freestanding 10-cation-layer (010) slab cleaved from bulk C2/m β-Ga2O3, indices for (a, b, c) = (12.2, 3.0, 5.8) Å, 10 H2O(ads) per 69 Å² on each side by r2SCAN+rVV10 (remark: not checked against measurements) => energy relative to the bulk β (C2/m) phase and free H2O at 0 K -230.0 meV per cation